crystal & system & functional & remark & isotropic Sb-121 hyperfine coupling of the atom with the most spin (charge state +1) [MHz] \\
\hline
antimony replacing a dangling-bond carbon atom back-bonded to three silicon atoms close to the interface of SiO$_2$ with the polar surfaces of 4H-SiC & in the 4H-SiC, 1.0 Å away from interface 2 with SiO$_2$, C face (000-1) & DFT-HSE06 & one site in one model; its depth differs with its charge; this method missed its lab check & -34.0 \\